DFT results

1. Sn5GeSe6 (C2/m): r2SCAN+rVV10 (remark: metallic, and in good metals electrons carry most of the heat) Pugh ratio (K/G) 1.68, longitudinal wave speed cL 4.06 km/s, transverse acoustic velocity 2.34 km/s, vm 2.60 km/s, Debye temperature θD 261 K, glass limit of κ_lat 0.55 W/mK
2. C14H18BrF2NO3 (P21): r2SCAN+rVV10 enthalpy of formation -0.34 eV/atom
3. ZrCoRuSi2 (I-4m2): DFT-r2SCAN imaginary part of the dielectric constant due to interband transitions at 0.5 eV 48, imaginary part of the dielectric constant due to interband transitions at 0.75 eV 33, imaginary part of the dielectric constant due to interband transitions at 1 eV 20, imaginary part of the dielectric constant due to interband transitions at 1.25 eV 23, imaginary part of the dielectric constant due to interband transitions at 1.5 eV 21, imaginary part of the dielectric constant due to interband transitions at 2 eV 16
4. Ca2Pd5InGe2 (P4/mbm): DFT-r2SCAN dNN(Pd–Ge) 2.53 Å, dNN(Pd–In) 2.84 Å, dNN(Ca–Ge) 2.88 Å
5. Cs2ReH9 (P-62m): DFT-r2SCAN electron density-of-states effective mass 1.2 m_0, effective density of states in the conduction band at room temperature 3.4e+19 per cm³, E_CB2 − E_CB1 0.04 eV, hole effective mass mp* 15 m_0, valence-band density-of-states effective mass 19 m_0, effective DOS Nv (T = 300 K) 2.1e+21 per cm³
6. La4Y3In4 (Immm): DFT-r2SCAN real permittivity ε′ at 633 nm -3.3, imaginary part of the dielectric function at 633 nm 20
7. Ca3CuGa3 (C2/m): DFT-r2SCAN Bader partial charge averaged over Ca sites 1.34 e, Bader partial charge averaged over Cu sites -0.74 e, Bader partial charge averaged over Ga sites -1.10 e
8. Ba10Ta10O21N9 (Pmmm): DFT-r2SCAN mean Bader basin volume V_Bader of Ba 21.0 Å³, mean Bader basin volume V_Bader of Ta 9.5 Å³, mean Bader basin volume V_Bader of O 12.4 Å³, mean Bader basin volume V_Bader of N 13.9 Å³